According to LAK + Boltzmann transport with a constant relaxation time, YRhIn (P-62m) (r2SCAN-relaxed structure) (remark: the same calculation in r2SCAN missed its lab check on Hall coefficients for a constant mean free path; so anisotropic that a polycrystal's value can lie far from the mean) has an ordinary low-field Hall coefficient R_H for B ∥ a at 295 K (negative for electrons) of -1.31 ×10⁻¹⁰ m³/C, a low-field ordinary Hall coefficient R_H at 295 K for B ∥ c of -8.39 ×10⁻¹⁰ m³/C and a direction-averaged initial slope dρ_H/dB of the ordinary Hall resistivity at 295 K (negative if electron-like) of -3.67 ×10⁻¹⁰ m³/C.

At the r²SCAN-D4//ωB97X-D3(BJ) level, the reactant complex (RC) of the silylation RhCl(CO)2(g) + Si2Cl6(g) → Rh(SiCl3)(CO)2(g) + SiCl4(g) (singlet spin state) (remark: not checked against measurements) shows a ΔH(298 K) relative to separated reactants of -58.2 kJ/mol.

At the RPBE//r²SCAN+rVV10 level, the reaction Be (adatom) + Ga (top layer) → Be (top layer) + Ga (adatom) (an adatom's exchange into the top layer) on clean GaAs(110) (1.35 nm² cell) (remark: not checked against measurements) shows an activation barrier of 0.20 eV and an E_a,rev of 1.12 eV.

At the transition-state theory on r²SCAN+rVV10 level, one HF molecule in methylated silica glass (SiCOH) with three Si atoms per methyl group (simulation cell Si30C10O55H30) (closest guest–host pair H···O at 2.21 Å, in one cell's bottleneck centred 1.54 Å from the nearest atom of the glass without the guest) (remark: not checked against measurements; the glass is a bond-switching model; uncertain by an order of magnitude or more; a real film may be far more permeable) shows a common logarithm of that cell's permeation coefficient in mol/(m s Pa) for a dilute gas at 200 °C of -13.9 and a common logarithm of that cell's permeation coefficient in mol/(m s Pa) for a dilute gas at 400 °C of -13.9.

At the scalar-relativistic PBE0 level, a single gas-phase pair of neutral Ni and Au atoms (lowest state found, referenced to the free atoms) (remark: not checked against measurements) shows an interatomic potential at 1.4 Å of 25.86 eV, an interatomic potential at 1.5 Å of 15.67 eV, an interatomic potential at 1.6 Å of 9.006 eV, an interatomic potential at 1.8 Å of 1.854 eV, an interatomic potential at 2 Å of -1.033 eV and an interatomic potential at 2.2 Å of -2.064 eV.

According to HSE, the F–F complex (F_i–F_i) in InGaZnO4 (P2/m) (Ga and Zn ordered in rows, charge -1, spin 1/2, about Cs symmetry, nucleus: O with 2 Zn at 1.91 to 2.04 Å and 2 Ga at 1.93 to 2.05 Å, 2.44 Å from the atom with the most spin, mean of 2 alike) (remark: this charge is never the stable one) has a Fermi contact hyperfine coupling a_iso of ¹⁷O of -10.5 MHz, a ¹⁷O dipolar hyperfine coupling T (A∥ = a_iso + 2T) of -9.09 MHz, a nuclear quadrupole coupling constant of ¹⁷O of -1.77 MHz, a η_Q of 0.83, a ∫(ρ↑ − ρ↓) dV over the atom's Voronoi cell of 0.048 electrons and a PAW-sphere s spin population of the atom of 0.002 electrons.

According to PBEsol ΔSCF on r²SCAN geometries, the P–Ge complex (P_Si–Ge_Si) in β-Si3N4 (P6_3/m) (charge +1, atom: P with 4 N at 1.64 to 1.66 Å, part of the defect) (remark: such values missed their lab check, which had only other elements) has a P 2p core-level binding energy shift relative to substitutional P on the Si site in charge state +1 of -0.05 eV.

According to PBE0-D3(BJ)/SMD//B3LYP-D4 with no outer waters, the aqueous conversion of [InF3(OH)(H2O)2]⁻ (octahedral, singlet) to [InF3(OH)(H2O)]⁻ (trigonal bipyramidal, singlet) (balanced by liquid water) (remark: not checked against measurements) has a standard Gibbs energy change (ΔG°, 25 °C) of -0.8 kJ/mol.

At the LDA level, w-AlN with 6.25% Hf and 2.08% compensating vacancies on the cation sublattice ((0001)-oriented film at +3% biaxial strain, single Al44Hf3N48 special quasirandom structure, monodomain) (remark: not checked against measurements) shows an elastic tensor component C11 of 317 GPa, an elastic tensor component C12 of 108 GPa, an elastic tensor component C13 of 113 GPa, an elastic tensor component C33 of 208 GPa and an elastic tensor component C44 of 119 GPa.

According to HSE06//r²SCAN+rVV10, Si(111), with one H on each top Si atom, after replacing 0.9 H per nm² by Cl (1.15 nm² cell) (remark: r2SCAN+rVV10 missed its lab check on level shifts) has a highest occupied state of the slab relative to the vacuum level of -5.37 eV and a LUMO level of the slab relative to vacuum of -3.66 eV.

According to r²SCAN with semicore states, a Zn atom (bonded to 4 O at 1.94 to 2.03 Å) in amorphous ternary oxide containing indium and zinc in a mole ratio of 1 to 3 (quenched sample no. 3, free of defects) (remark: such values missed their lab check; a learned potential made the glass) has a ⁶⁷Zn NQCC (C_Q) of 35.9 MHz.

According to r²SCAN, a Ga atom (neighbours O at 1.84, 1.86, 1.90, 1.97 and 2.24 Å; nearest metal Zn at 2.95 Å; 4.84 Å from the defect) at an O vacancy (charge +1; the missing O was bonded to 2 Ga and 1 Zn; nearest metals Ga at 1.7 Å, Zn at 2.0 Å, Ga at 2.6 Å, Zn at 3.4 Å and Ga at 3.5 Å) in amorphous InGaZnO_x (In/Ga/Zn molar ratio 1/2/1) (remark: a learned potential made the glass; this form is never the stable one in HSE06) has an integrated s spin density within the atom's PAW sphere of 0.005 electrons, a p spin population ρ_p inside the atom's PAW sphere of 0.004 electrons and a d component of the site-projected spin magnetisation (PAW sphere) of 0.001 electrons.

At the DLPNO-CCSD(T)/CBS//B3LYP-D4 plus ωB97M-V/SMD solvation level, the CH3C(O)OOH + Si(OH)3(GeH3) reaction yielding CH3COOH + Si(OH)3(OGeH3) in water (non-ionized species at 1 mol·L⁻¹ in pure water, solvent not modeled explicitly) (remark: checked against only a few measurements) shows a G(products) − G(reactants) at 25 °C of -477.8 kJ/mol.

At the r²SCAN level, N on O's site next to a vacancy of O in wurtzite ZnO (P63mc) (charge -1, Cs symmetry, local vibrational mode: the 2nd highest of 3, mainly a stretch of Zn-N) (remark: its lab check passed, but had no case like this) shows a harmonic wavenumber shift Δν for ¹⁵N-for-¹⁴N substitution at the defect's nitrogen atom of -17.7 1/cm.

At the optB88-vdW//rev-vdW-DF2 level, CO adsorbed on Ni/Si-terminated NiSi(010) (axes b < a < c) (remark: the same calculation in rev-vdW-DF2 missed its lab check) shows a surface binding energy of the adsorbate, E_b (negative if bound) of -1.20 eV and an E_form (ref. CH4(g), H2O(g), H2(g)) of 1.43 eV.

According to r²SCAN+rVV10, a single Cu adatom on one pseudomorphic layer of Pt grown on Ru(0001) (remark: the added element's arrangement is assumed) has a nearest-neighbor Pt distance at the lowest-energy site of 2.49 Å, an adatom z coordinate at its ground-state site, with the clean surface's topmost atom at z = 0 of 1.93 Å, a Bader charge at the most stable site of 0.37 e, an absolute value of the Hirshfeld-projected spin moment on the adatom, most stable site of 0.00 μ_B and an E(hcp) − E(fcc) of 0.019 eV.

At the RPBE//r²SCAN+rVV10 level, the initially bare monoclinic HfO2 (-111) surface at a HBr coverage of 5.3 nm⁻² (1.31 nm² surface cell) (remark: a rebuilt layer, which a real surface needn't reach) shows a vacuum level shift relative to the unmodified surface, referenced to the electrostatic potential deep in the slab of 1.32 eV.

According to harmonic transition-state theory on RPBE//rev-vdW-DF2, dissociation of adsorbed O2 into 2 adsorbed O atoms on Rh(111) at an O precoverage of 11.9 nm⁻² (surface cell area 1.01 nm²) (remark: the reactant is unbound in this method, so this means little) has a decadic logarithm of the forward rate coefficient in s⁻¹ at 200 °C of 8.3, a decadic logarithm of the forward rate coefficient in s⁻¹ at 300 °C of 9.1 and a decadic logarithm of the forward rate coefficient in s⁻¹ at 400 °C of 9.7.

At the one-shot HSE06 on r²SCAN+rVV10 orbitals and geometries level, an unsupported (110) nanosheet comprising 6 cationic layers of t-ZrO2 (P42/nmc) (indexing cell 3.6 Å × 3.6 Å × 5.2 Å, NH3 uptake of 1 per 26 Å² per side) (remark: not checked against measurements; it may have no barrier to the lower form; sensitive to the arrangement of H; only metastable; the k-mesh can miss a band edge) shows an ionisation energy I measured to the upper of the slab's two vacuum levels of 6.95 eV, an ionisation energy I measured to the lower of the slab's two vacuum levels of 6.90 eV, an electron affinity (EA) at the higher-vacuum-level face of 1.61 eV, an electron affinity (EA) on the lower-vacuum-level side of 1.57 eV and a calculated band-gap energy (counting any surface states) of 5.34 eV.

According to rev-vdW-DF2, the reaction cyclo[C(CH2CH3)(O)CHCHCHCHCH]* + O* → cyclo[C(CH2CH3)(O)CCHCHCHCH]* + OH* on Mo(321) (remark: this method missed its lab check) has a ΔE‡ from the separately adsorbed reactants of 1.52 eV.

At the r²SCAN-D4/SMD//B3LYP-D4 level, the aqueous cleavage of the Si-O bond of Si(CH3)-O at a corner of the cage Si4O6, whose other corners bear H (a cluster model of a low-k organosilicate) by F⁻ (plus 3 explicit H2O, etchant conc. 1 M, proceeding associatively) (remark: this method missed its lab check) shows a Gibbs free energy barrier at 25 °C (largest rise from the reactants or any preceding minimum) of 40.9 kJ/mol and a log10 k (Eyring, per bond, k in s⁻¹, 25 °C, 1 M etchant) of 5.6.

At the CCSD(T)//ωB97X-D3(BJ) level, gaseous LaOF (name: fluorooxolanthanum) (remark: not checked against measurements) shows a vertical IP of 9.03 eV, an adiabatic ionization energy of 8.72 eV and a vertical electron affinity of 0.83 eV.

According to HSE06 on r²SCAN geometries, an O atom (bonded to 3 In and 1 Zn; 3.36 Å from the defect) at an O vacancy holding one H (charge +1; as H on metal; the missing O was bonded to 1 In and 3 Zn; nearest metals Zn at 1.8 Å, In at 2.1 Å, Zn at 2.4 Å, Zn at 2.4 Å and In at 3.6 Å) in amorphous InGaZnO_x (In/Ga/Zn molar ratio 5/1/6) (remark: such values missed their lab check; a learned potential made the glass) has a ¹⁷O quadrupole coupling constant (C_Q) of 2.69 MHz.

According to r²SCAN, an O atom (bonded to 1 In, 1 Ga and 1 Zn; to 2 In, 1 Ga and 1 Zn without the defect; 3.72 Å from the defect) at interstitial H (charge -1; as a hydroxyl; nearest metals Zn at 2.5 Å, Ga at 2.5 Å, In at 2.7 Å, Ga at 2.8 Å and Ga at 2.8 Å) in amorphous InGaZnO_x (In/Ga/Zn molar ratio 2/2/1) (remark: such values missed their lab check; a learned potential made the glass; metals trap two of the electrons, and in HSE06 such forms are almost never as stable as charge +1) has a ¹⁷O quadrupole coupling constant (C_Q) of 5.22 MHz and an asymmetry parameter η of the electric field gradient tensor of 0.24.